Calculated properties

alpha-Al2O3 (R-3c), Ga on Al's site next to Ge on Al's site, charge +1; r2SCAN (remark: such values missed their lab check, which had only other elements); average change in aluminum 2p binding energy from its perfect-crystal value for 5 atoms 2.9 Å from the defect center (initial-state approximation): 0.43 eV
bare AlN(10-10), ordered monolayer of the alcohol C8H18O (R-OH → RO* + H*, R = octyl, H* on a surface anion); rev-vdW-DF2 (remark: not checked against measurements; a small difference, which magnifies errors); differential reaction energy per molecule from 2.59 to 3.24 molecules/nm² (negative = favorable): -3.9 eV; differential reaction energy per molecule from 3.24 to 4.32 molecules/nm² (negative = favorable): -3.6 eV
the reaction N2O* → N2* + O* on Pt(111); harmonic transition-state theory on optB88-vdW//rev-vdW-DF2 (remark: the same calculation in rev-vdW-DF2 missed its lab check on barriers); log10 k_fwd (s⁻¹) at 200 °C: 8.4; log10 k_fwd (s⁻¹) at 300 °C: 9.0; log10 k_fwd (s⁻¹) at 400 °C: 9.4; log10 of the site-normalized backward rate constant in s⁻¹ at unit coverages, 300 °C: -5.9; log10 of the reactive sticking probability at 300 °C: -4.3
amorphous InGaZnO4 (cooled at 3 K/ps), O atom (bonded to 1 Ga and 3 Zn; 2.87 Å from the defect) at an O vacancy with one H 2.2 Å away (charge -1; as H on metal; the missing O was bonded to 1 In, 1 Ga and 2 Zn; the metals nearest to the vacant site are Ga at 1.7 Å, Zn at 1.8 Å, Zn at 2.3 Å, In at 2.4 Å and Zn at 2.9 Å); HSE06 on r2SCAN geometries (remark: such values missed their lab check; a learned potential made the glass; metals trap two of the electrons, and in HSE06 such forms are almost never as stable as charge +1); electric quadrupole coupling constant C_Q of the O-17 nucleus: 2.27 MHz
hydroxylated m-HfO2(-111) surface (OH coverage: 2.3 nm⁻² terminal, 2.3 nm⁻² bridging), band of the symmetric Mo-F stretch of F bonded to Mo (one mode per cell) at the reacting site before the step O-MoF5* + H2O → O-MoF4(OH)* + HF (earlier: MoF6 binds at O-H and loses F as HF), in-plane cell area of 1.3 nm²; PBEsol (remark: other bonds also changed, which the equation doesn't show); mean bond distance of the stretching bonds: 1.845 Å
SiH2I2 adsorbed on Si-terminated NbSi2(10-12) precovered with 5.2 I per nm², 1.53 nm² cell; rev-vdW-DF2 (remark: this method missed its lab check on clean surfaces; the surface itself rearranges); adsorption energy ΔE_ads (exothermic negative): -0.70 eV
ferroelectric strontium bismuth tantalate, In dopant on a Bi site; r2SCAN with HSE06 band edges (remark: a further charge may be stable); highest stable defect charge state: 0.00 e
zinc-blende CdTe (F-43m), Cu migration by the interstitial mechanism, path: the lowest for long-range travel, charge +1; PBEsol (remark: not checked against measurements); migration energy barrier: 0.40 eV
a shorted capacitor of polar (Pca21) Hf0.5Zr0.5O2 (001) between O-ended IrO2(100) electrodes, 8 cation planes thick, ordered alloy, rutile IrO2 strained to fit the film, abrupt single-domain model, polarization counted from cubic fluorite, with 1 O removed for each outermost cation at its top interface, polarized away from the top interface; r2SCAN+rVV10 (remark: not checked against measurements); mean bulk cation–anion polar displacement along the out-of-plane direction: 0.29 Å
amorphous silicon oxycarbide with 9% C and no H (modelled as Si42C10O64), reaction Si-O + HBr → Si-Br + H-O of one molecule with one Si-O bond, at one 1.66 Å bond picked as typical, with the attacked Si bonded to 3 O and 1 C, and the leaving O to 2 Si at an angle of 129° to the bond, in the product; r2SCAN+rVV10 (remark: the glass is a bond-switching model; the attacked bond doesn't fully break); Bader effective charge of the Si being attacked: 3.03 e; Bader effective charge of the departing O atom: -1.57 e; net atomic charge of the molecule's Br from Bader analysis: -0.67 e; Bader charge q(H) of the transferred atom: 0.67 e
Zn/Nb(110), single adatom at a close-packed step; transition-state theory on r2SCAN+rVV10 with PBEsol's prefactor (remark: this method missed its lab check on barriers; the program warned about an electronic state; the slab's magnetism may be an artefact; only a scale, as the barrier is under 3 kT); terrace diffusion hop rate per path at 400 °C: 1.2e+11 s⁻¹
amorphous oxide with a metal composition of In:Ga:Zn = 5:1:6, Zn atom (bonded to 4 O at 1.98 to 2.00 Å), pristine, quenched model 7; r2SCAN (remark: such values missed their lab check; a learned potential made the glass); ⁶⁷Zn quadrupole coupling C_Q (eQV_zz/h): -12.8 MHz; electric field gradient asymmetry parameter: 0.86
the gas-phase protolysis SiF4 + HN(CH3)2 → SiF3N(CH3)2 + HF; transition-state theory with Eckart tunneling on PBE0-D3(BJ)//ωB97X-D3(BJ) (remark: the same calculation in ωB97M-V missed its lab check on rates); log₁₀ of the second-order rate constant (cm³ molecule⁻¹ s⁻¹) in the infinite-pressure limit at 100 °C: -25.2; log₁₀ of the second-order rate constant (cm³ molecule⁻¹ s⁻¹) in the infinite-pressure limit at 200 °C: -22.9; log₁₀ of the second-order rate constant (cm³ molecule⁻¹ s⁻¹) in the infinite-pressure limit at 300 °C: -21.3; log₁₀ of the second-order rate constant (cm³ molecule⁻¹ s⁻¹) in the infinite-pressure limit at 400 °C: -20.2
amorphous oxide with a metal composition of In:Ga:Zn = 1:3:2, Ga atom (bonded to 4 O; 3.47 Å from the defect) at an O vacancy holding one H (charge -1; as H on metal; the missing O was bonded to 2 Ga and 1 Zn; nearest metals Ga at 1.5 Å, Ga at 1.6 Å, Zn at 2.0 Å, Ga at 3.5 Å and Zn at 3.5 Å); r2SCAN (remark: not checked against measurements; a learned potential made the glass; metals trap two of the electrons, and in HSE06 such forms are almost never as stable as charge +1; without the cell's charged background, about 0.2 eV higher per unit of positive charge; with the core hole its sign may differ); initial-state chemical shift of the Ga 1s binding energy from its mean in the defect-free film: 0.00 eV; change in the atom's initial-state Ga 1s binding energy on introducing the defect: -0.01 eV
wurtzite CdSe (P6₃mc) containing 1.1×10²¹ cm⁻³ of In on the Cd site (6.25% substitution), regular array of uncharged dopant atoms, r2SCAN+rVV10-optimized cell of the undoped host, spin-orbit effects omitted; r2SCAN (remark: the same calculation in HSE06 missed its lab check); increase in the optical gap ΔEg,opt (undoped host, rigid bands, equal electron density): 1.556 eV; optical mass m_opt of the unperturbed host bands filled to the same electron concentration: 0.470 mₑ; unscreened plasmon energy of the undoped host at matched electron density in the rigid-band approximation (RBA): 1.80 eV
amorphous In-Ga oxide (In:Ga = 1:1), Ga atom (bonded to 4 O; 3.12 Å from the defect) at interstitial H (charge -1; as a hydroxyl; nearest metals Ga at 2.6 Å, In at 2.6 Å, In at 2.6 Å, Ga at 3.1 Å and In at 3.2 Å); HSE06 on r2SCAN geometries (remark: such values missed their lab check; a learned potential made the glass; it may ionize in a larger cell; metals trap two of the electrons, and in HSE06 such forms are almost never as stable as charge +1; includes a lasting rearrangement of the glass); gallium-71 quadrupolar coupling C_Q: 19.1 MHz